First-principles data

formula & case & functional & remark & result \\
\hline
α-cristobalite SiO2(101) surface with 4.9 single silanol groups/nm² & reaction O-BCl2* + H2O2 → O-BCl(OOH)* + HCl (co-reactant's ligand exchange; following O-H* + BCl3 → O-BCl2* + HCl; the grafted B is bonded to one O of the surface), computational cell spanning 1.63 nm^2 & rev-vdW-DF2//r2SCAN+rVV10 & r2SCAN+rVV10 missed its lab check on barriers & energy barrier relative to the adsorbed reactants 0.28 eV; barrier height measured from the separated reactants -0.52 eV; transition-state energy relative to the adsorbed products 0.40 eV; maximum rise in energy from any state to a later one on the full reaction and desorption profile 0.49 eV \\
Ge(100)-(2×1), with one H on each dimer atom & etch step (*Ge)2(*GeH)GeF + F(g) → (*Ge)(*GeH)GeF2 + *Ge• (F• breaking the Ge-Ge back bond), 1.28 nm² cell & r2SCAN+rVV10 & this method missed its lab check on barriers; a barrierless path may exist; a lower path may exist; its electronic state is in doubt; semilocal DFT tends to lower or remove radicals' barriers; the etchant has already bound at the start; the saddle may be that of another motion & ΔE‡ relative to the initial state 0.07 eV; ETS − E_separated reactants -2.89 eV \\